{"compound": "Ti substituting for Sc at the Σ5 (310)[001] symmetric tilt grain boundary in L12 Al3Sc", "system": "0.95 at/nm² of solute", "method": "r2SCAN", "remark": "not checked against measurements", "E_seg at the most stable site vs. the same site type in bulk Al3Sc (negative if bound) [eV]": -0.25}
{"compound": "gaseous AlMe3(NCMe)⁻", "system": "doublet, anion of: (acetonitrile)trimethylaluminium", "method": "ωB97X-D3(BJ)", "zero-point energy correction [eV]": 4.098}
{"compound": "Ru2Si", "space_group": "Pnma", "system": "point defect v_Si", "method": "PBEsol", "remark": "not checked against measurements; its lowest form is Ru vacancy plus Ru on Si's site", "pair binding energy for Ru vacancy and Ru on Si's site (positive means attraction) [eV]": 0.28}
{"compound": "initially clean RuAl(110) after adsorption of 16.0 F atoms per nm²", "system": "reaction HF(g) → F(surface) + 1/2 H2(g), surface unit cell of 1.00 nm²", "method": "rev-vdW-DF2//r2SCAN+rVV10", "remark": "r2SCAN+rVV10 missed its lab check; a rebuilt layer, which a real surface needn't reach; r2SCAN+rVV10's magnetism here may be an artefact", "mean differential reaction energy over the range from zero to this coverage [eV]": -1.32}